Computed values

Hf3V [P63/mmc] by GGA-PBEsol => E_form 0.18 eV per atom
Bi2Ta3Nb3S12 [P321, No. 150] by HSE => E_form -1.10 eV per atom
In3Ga4 [Pbcm] by r²SCAN => K_0 48 GPa
Zr2Al5Si [C2/m, No. 12] by phonons alone in r²SCAN, at 300 K => electronic mean free path ℓ at room temperature from r²SCAN, with any spin–orbit coupling correction included 20.4 nm, ρ_ph(300 K) 11.62 μΩ-cm
Cs3SrSiS4I [P21/c, No. 14] by HSE => calculated direct band gap 4.12 eV, calculated band-gap energy (incl. SOC) 4.12 eV
Ac2PbSe [I41/amd, No. 141] by r²SCAN+rVV10 => E_form -1.51 eV per atom
1T-TaS2 [P-3m1, No. 164] by r²SCAN, for the best-conducting or the mean polarisation (remark: above a zero of ε1 at 2.75 eV that is too damped to count) => first plasmon energy E_p (best-conducting or mean polarisation) 21.97 eV
Sc2TeS2 [Immm] by r²SCAN+rVV10 => κ_lat along the a axis at room temperature from the phonon Boltzmann equation in r2SCAN 6.55 W/m·K, phonon thermal conductivity along b at room temperature from r²SCAN Boltzmann transport calculations 7.85 W/m·K, lattice thermal conductivity along the c axis at room temperature (BTE, r2SCAN) 4.46 W/m·K, phonon MFP at 50% of cumulative κ_L at room temperature from the Boltzmann transport equation with r2SCAN 23.0 nm, direction-averaged phonon thermal conductivity of the isotopically pure crystal at room temperature from the Boltzmann transport equation with r2SCAN 6.36 W/m·K, four-phonon scattering rate of heat-carrying phonons normalized to their total rate at room temperature (Boltzmann equation, r2SCAN functional) 18.1 %
Li3Lu6Ag3Mg20S32 [R32, No. 155] by r²SCAN => calculated energy band gap 2.77 eV
BaBi2Si3O9(TeO3) [P213, No. 198] by r²SCAN => average volume per atom 14.5 Å³/atom
alpha-MnSe [Fm-3m], (100) surface by r²SCAN => ionization potential (IP) 4.87 eV
Cu3ScSe3 [R-3], temperature: 300 by Boltzmann equation in PET-MAD, on a structure that the potential relaxed and DFT didn't => average lattice thermal conductivity at room temperature from the Boltzmann transport equation with a machine-learned potential 1.29 W/m·K, κ_ph at room temperature along the most thermally conductive direction, from the BTE using a machine learning potential (MLP) 1.58 W/m·K, lowest principal lattice thermal conductivity (LTC) at room temperature from a phonon BTE calculation with a machine learning potential (MLP) 1.15 W/m·K, κ_L anisotropy (max/min) at room temperature from the phonon BTE with an ML potential 1.37, isotropic average of κ_l at room temperature in the absence of isotopic disorder (MLFF-based Boltzmann transport calculation) 1.30 W/m·K, mean relative phonon linewidth at room temperature (BTE, machine-learning potential) 7.68 %
Ag3TaS4 [Pmn21, No. 31] by HSE => highest Γ-point phonon frequency without LO–TO splitting (HSE06) 433 1/cm, IR intensity of the strongest mode (HSE06) 732 km/mol per formula unit, volume-normalized sum of all IR mode intensities calculated with HSE06 11.35 km/mol per Å³, fraction of the total IR intensity in the strongest line (HSE06) 34 %, strongest IR-active phonon frequency from the HSE06 hybrid functional 393 1/cm
TlBaLaSi3O9 [P-1, No. 2] by r²SCAN => K_0 67 GPa
CsRbIn2O3 [P213, No. 198] by r²SCAN => pressure derivative of the average refractive index (dn/dP) -4.90 10⁻³ per GPa, max. stress optical coefficient (SOC) 19.11 per TPa, max. AOFM for longitudinal acoustic waves 7.64 10⁻¹⁵ s³/kg, max. Brillouin FOM (n⁷p²/ρv) 7.0 10⁻⁹ m² s/kg
(01-12)-oriented Mg5Zn3Se16 surface [R-3, No. 148] by r²SCAN => surface energy 0.34 J/m2